First-principles data

Task: estimate the GLLB-SC result for ordered Hf0.5Ti0.5O2 (P-4m2, #115).
Answer: calculated direct gap E_g,dir 4.454 eV

Task: estimate the DFT-PBE result for CoZnVGe2 (Pmma, #51).
Answer: E_form -0.10 eV atom⁻¹

Q: What does DFT-PBE give for BaCuP (P63/mmc, #194) (under uniaxial strain of -0.5% in the [0001] direction)?
A: The DOS within ~0.2 eV of E_F is 0.190 states/eV per atom.

Q: What does DFT (LDA) give for alpha-GeTe (R3m, #160) (under biaxial strain of +1.6% in the (11-20) plane)?
A: The strain energy is 3.962 meV/atom and the mean in-plane normal stress in the tension-positive convention is 1.465 GPa.

Q: What does DFT-PBEsol give for a sheet of WS2?
A: The ionization potential (IP) is 5.73 eV.

Q: What does DFT-PBEsol give for ordered Ta0.5Nb0.5P2 (Cm, #8) (under uniaxial strain of +3.6% in the [100] direction)?
A: The strain energy is 20.66 meV/atom and the uniaxial stress σ (positive in tension) is 11.53 GPa.

Q: What does SevenNet-0 (machine-learned potential) give for YScO3 (P3m1, #156)?
A: The E_form is -3.48 eV atom⁻¹.

Task: estimate the MS2 result for HgZnOSe (P3m1).
Answer: DOS within ~0.2 eV of E_F 0.303 states/eV per atom and Fermi-surface average of v_F 2.873 10⁵ m/s

Task: estimate the DFT (LDA) result for Ti2NbVO8 (Pmmm, #47) (under biaxial strain of +2% in the (100) plane).
Answer: DOS within ~0.4 eV of E_F 0.430 states/eV per atom, degree of spin polarisation around E_F 50.55 % and largest on-site spin moment 0.953 Bohr magnetons

Q: What does optB88-vdW give for ordered WSe0.75Te1.25 (Pm, #6) (under biaxial strain of +0.5% in the (001) plane)?
A: The atomic volume is 25.5 Å^3/atom.

Q: What does PBE+D3(BJ) give for AlB5P6 (P-62m, #189) (6 GPa)?
A: The lattice parameter a is 5.710 angstrom, the lattice parameter c is 6.026 angstrom, the theoretical density is 2.605 g/cc, the mean NN distance is 1.876 angstrom, the smallest first-neighbour distance of phosphorus is 1.788 angstrom and the longest P–neighbour distance in the first coordination sphere is 1.905 angstrom.

Task: estimate the SevenNet-0 (machine-learned potential) result for In2Ga3AlP6 (P3m1, #156).
Answer: atomic volume 22.6 Å^3/atom